DFT results

trigonal ordered Cd0.5Zn0.5S0.5Se0.5 in P3m1 was studied in DFT (LDA), where its average volume per atom equals 23.0 Å³/atom.

hexagonal ordered GaTe0.5Se0.5 in P-6m2 was studied in PET-OMat-S+D3(BJ) (machine-learned potential), where its formation energy per atom equals -0.41 eV atom⁻¹.

hexagonal ordered Ni2Ge0.5Si0.5 in P-6m2 was studied in DFT (PBE), where its formation energy per atom equals -0.37 eV atom⁻¹.

Within DFT (PBE), trigonal FeNiO2 in P3m1 (remark: doubtful) is found to have a magnetization M of 1.33 μB per atom.

BaCa2PAs in P4mm (-1.6% biaxial strain in the (100) plane) was studied in DFT (r2SCAN), where its calculated Eg equals 2.04 eV.

Within BLYP, hexagonal Ti3Co3GeSi2 in P-6 (remark: doubtful: it includes the strain energy of another functional's geometry) is found to have a formation energy per atom of -0.54 eV atom⁻¹.

monoclinic Hf3ScTi4Si8 in Pm was studied in PET-OMat-S (machine-learned potential) (remark: without LO-TO splitting), where its highest-frequency Γ mode without LO–TO splitting equals 414 cm-1.

Within DFT (LDA), YHF in F-43m (at 12 GPa) is found to have an average volume per atom of 11.2 Å³/atom.